GaBAl2N2P2 (No. 6) by rSCAN (remark: doubtful: it includes the strain energy of another functional's geometry) -> E_mix (ref. GaAlNP and BAlNP, both Pmc21) 41.94 meV atom⁻¹